DFT results

crystal, space group, functional, remark, formation energy [eV/atom]
lanthanum thallium sulfide (LaTlS2), R-3m, vdW-DF3-opt1, -, -1.64
Pd-Cu-Zn compound PdCuZn2, P4/mmm, rMS-RPBEl, -, -0.33
IrNi, Pm-3m, r²SCAN, -, 0.14
ScTiAl6, P-6m2, PBEsol, -, -0.37
PtO2F, C2221, TM, doubtful: it includes the strain energy of another functional's geometry, -0.32
Rh3P3I5Br, P31m, r²SCAN+D3(BJ), -, -0.54
Mo-Au compound MoAu, Cmme, PBEsol, -, 0.14
Al3PAs2, I-4m2, r²SCAN, -, -0.66
Ca-Zr-Pd compound CaZr2Pd2, I4/mmm, PET-OMAD-S (machine-learned potential), -, -0.43
Cd4Zn2Se2Te3S, P1, PET-MAD-S 1.6 (machine-learned potential), -, -0.69
Zr-Au-Ga compound Zr2AuGa, I4/mmm, PBEsol, -, -0.57
Rh-Cu compound RhCu4, I4/m, OFR2, -, 0.04
Cr2GaC, R3m, r²SCAN, -, -0.04
EuMn2As2, P-3m1, SOGGA, not the ground state, -0.53
Cu2MnSbS4, I-42m, r²SCAN+rVV10, doubtful: it includes the strain energy of another functional's geometry, -0.49
I8Br3Cl, P1, optB86b-vdW, doubtful: it includes the strain energy of another functional's geometry, -0.50
Ta-W compound TaW, Pmm2, PBEsol, -, 0.07
NaCl-type boron monoarsenide, -, HSE06, doubtful: it includes the strain energy of another functional's geometry, 0.95
K3Cd2Cl7, I4/mmm, HSE06, -, -1.66
Ag3AsSe4, P-43m, PET-OMAD-S (machine-learned potential), -, 0.01
copper indium tin telluride (CuInSnTe4), I-4, HSE06, -, -0.32
calcium gold antimonide (CaAuSb), P63mc, r²SCAN, -, -0.92
Ru-Ti-Al compound RuTiAl, I4mm, HSE06, doubtful: it includes the strain energy of another functional's geometry, -0.77
Mg2BiN3, Cmc21, PBEsol, doubtful: two programs disagree under PBEsol, -0.14
ordered TiGa0.5Al1.5, R-3m, PBEsol, -, -0.35
sodium lithium rhodium chloride (Na2LiRhCl6), R3, PET-OMat-S+D3(BJ) (machine-learned potential), -, -1.58
Zr2Ta2C3Si, Imm2, PBEsol, -, -0.45
Sc6Ir3NiPd2, Cmmm, PBEsol, -, -0.88
GaScSeTe2, R-3m, optPBE-vdW, -, -0.78
strontium tin iodide (Sr2SnI6), C2/m, HSE06+D3(BJ), -, -1.77
Pt-Zn compound PtZn3, P-6m2, HSE06, doubtful: it includes the strain energy of another functional's geometry, -0.26
Fe2AsPTe2, P-1, LDA, doubtful: it includes the strain energy of another functional's geometry, -0.47